* Ni2Al3 (P-3m1), migration of a lattice Al atom into a neighboring V_Al site, 2.73 Å jump with fractional vector 0.33, 0.67, -0.3, from the 2d Al site to an equivalent one: LAK + a wind-force scattering model (remark: the same calculation in r2SCAN missed its lab check; its sign is often wrong in transition metals) wind effective charge–resistivity product K for current along the hop direction (negative if the atom is pushed with the electrons) -150 micro-ohm cm
* elemental ruthenium (Ru) (P63/mmc), migration of a substitutional Ta impurity atom into a neighboring V_Ru, 2.64 Å jump with fractional vector 0.33, 0.67, 0.5: r²SCAN + a wind-force scattering model (remark: this method missed its lab check; its sign is often wrong in transition metals) wind effective charge–resistivity product K for current along the hop direction (negative if the atom is pushed with the electrons) 117 micro-ohm cm, K (= ρ·Z_wind, j ∥ c, negative along the electron flow) 108 micro-ohm cm, electromigration wind-force coefficient K, Z*_wind·ρ, current ⊥ c (negative when the force is along the electron flow) 133 micro-ohm cm
* molybdenum (Mo) (Im-3m), migration of a substitutional Ir impurity atom into a neighboring V_Mo, 2.73 Å jump with fractional vector 0.5, 0.5, 0.5: PBEsol + a wind-force scattering model (remark: the same calculation in r2SCAN missed its lab check; its sign is often wrong in transition metals) wind effective charge–resistivity product K for current along the hop direction (negative if the atom is pushed with the electrons) -199 micro-ohm cm
* elemental rhodium (Rh) (Fm-3m), migration of a substitutional Hf impurity atom into a neighboring V_Rh, 2.69 Å jump with fractional vector 0, 0.5, 0.5: RPBE + a wind-force scattering model (remark: the same calculation in r2SCAN missed its lab check; its sign is often wrong in transition metals) wind effective charge–resistivity product K for current along the hop direction (negative if the atom is pushed with the electrons) 68 micro-ohm cm
* dipalladium silicide (Pd2Si) (P-62m), migration of a lattice Pd atom into a neighboring V_Pd site, 2.82 Å jump with fractional vector -0.34, 0, 0.5, from the 3f Pd site to the 3g Pd site: LAK + a wind-force scattering model (remark: the same calculation in r2SCAN missed its lab check; the crystal distorts easily, so it may depend on the cell; its sign is often wrong in transition metals) wind effective charge–resistivity product K for current along the hop direction (negative if the atom is pushed with the electrons) -186 micro-ohm cm
* columbium (Nb) (Im-3m), migration of a substitutional In impurity atom into a neighboring V_Nb, 2.86 Å jump with fractional vector 0.5, 0.5, 0.5: RPBE + a wind-force scattering model (remark: the same calculation in r2SCAN missed its lab check; its sign is often wrong in transition metals) wind effective charge–resistivity product K for current along the hop direction (negative if the atom is pushed with the electrons) 73 micro-ohm cm
* TiAl (P4/mmm), jump of one host Ti atom into a neighboring Ti vacancy, 2.81 Å jump with fractional vector 1, 0, 0: RPBE + a wind-force scattering model (remark: the same calculation in r2SCAN missed its lab check; the scattering model may not suit this case; not relaxed in its magnetic state; its sign is often wrong in transition metals) wind effective charge–resistivity product K for current along the hop direction (negative if the atom is pushed with the electrons) -72 micro-ohm cm
* copper (Cu) (Fm-3m), migration of a substitutional Ir impurity atom into a neighboring V_Cu, 2.53 Å jump with fractional vector 0, 0.5, 0.5: RPBE + a wind-force scattering model (remark: the same calculation in r2SCAN missed its lab check) wind effective charge–resistivity product K for current along the hop direction (negative if the atom is pushed with the electrons) -503 micro-ohm cm
* metallic silver (Ag) (Fm-3m), migration of a substitutional Re impurity atom into a neighboring V_Ag, 2.9 Å jump with fractional vector 0, 0.5, 0.5: r²SCAN + a wind-force scattering model (remark: this method missed its lab check; the functionals differ widely; not relaxed in its magnetic state) wind effective charge–resistivity product K for current along the hop direction (negative if the atom is pushed with the electrons) -505 micro-ohm cm
* iridium (Ir) (Fm-3m), migration of a substitutional Mn impurity atom into a neighboring V_Ir, 2.72 Å jump with fractional vector 0, 0.5, 0.5: RPBE + a wind-force scattering model (remark: the same calculation in r2SCAN missed its lab check; its sign is often wrong in transition metals) wind effective charge–resistivity product K for current along the hop direction (negative if the atom is pushed with the electrons) 27 micro-ohm cm
* elemental tantalum (Ta) (Im-3m), migration of a substitutional Rh impurity atom into a neighboring V_Ta, 2.86 Å jump with fractional vector 0.5, 0.5, 0.5: PBEsol + a wind-force scattering model (remark: the same calculation in r2SCAN missed its lab check; its sign is often wrong in transition metals) wind effective charge–resistivity product K for current along the hop direction (negative if the atom is pushed with the electrons) 67 micro-ohm cm
* palladium monosilicide (PdSi) (Pnma), migration of a lattice Si atom into a neighboring V_Si site, 2.76 Å jump with fractional vector -0.35, -0.5, -0.14: RPBE + a wind-force scattering model (remark: the same calculation in r2SCAN missed its lab check; its sign is often wrong in transition metals) wind effective charge–resistivity product K for current along the hop direction (negative if the atom is pushed with the electrons) -134 micro-ohm cm
* gold (Au) (Fm-3m), migration of a substitutional Sb impurity atom into a neighboring V_Au, 2.92 Å jump with fractional vector 0, 0.5, 0.5: RPBE + a wind-force scattering model (remark: the same calculation in r2SCAN missed its lab check) wind effective charge–resistivity product K for current along the hop direction (negative if the atom is pushed with the electrons) -527 micro-ohm cm
* copper dialuminide (CuAl2) (I4/mcm), migration of a lattice Al atom into a neighboring V_Al site, 3.07 Å jump with fractional vector -0.32, 0, -0.5: r²SCAN + a wind-force scattering model (remark: this method missed its lab check) wind effective charge–resistivity product K for current along the hop direction (negative if the atom is pushed with the electrons) -99 micro-ohm cm, K (= ρ·Z_wind, j ∥ c, negative along the electron flow) -91 micro-ohm cm, electromigration wind-force coefficient K, Z*_wind·ρ, current ⊥ c (negative when the force is along the electron flow) -111 micro-ohm cm
* platinum monosilicide (PtSi) (Pnma), migration of a lattice Pt atom into a neighboring V_Pt site, 2.9 Å jump with fractional vector 0.01, -0.5, -0.38: RPBE + a wind-force scattering model (remark: the same calculation in r2SCAN missed its lab check; the crystal distorts easily, so it may depend on the cell; its sign is often wrong in transition metals) wind effective charge–resistivity product K for current along the hop direction (negative if the atom is pushed with the electrons) -290 micro-ohm cm
* PdAl (P213), jump of one host Al atom into a neighboring Al vacancy, 3.01 Å jump with fractional vector -0.19, 0.31, 0.5: RPBE + a wind-force scattering model (remark: the same calculation in r2SCAN missed its lab check; its sign is often wrong in transition metals) wind effective charge–resistivity product K for current along the hop direction (negative if the atom is pushed with the electrons) -85 micro-ohm cm